Simulation summary

* ordered Hf₀.₂Zr₀.₈ (space group Immm): WC calculated VBM–CBM gap 0.00 eV